Simulation summary

When In2VAsO8 [Amm2, #38] is calculated with optB88-vdW (remark: doubtful: it includes the strain energy of another functional's geometry), the energy of mixing from InVO4 and InAsO4 in the Cmcm structure is 2.003 meV/atom.